| Formula | Symmetry | Method | Largest principal value of the lattice thermal conductivity tensor at 300 K (HSE06, phonon BTE) [W m-1 K-1] |
|---|---|---|---|
| LiSrAs | No. 62 | DFT-HSE06 | 3.41 |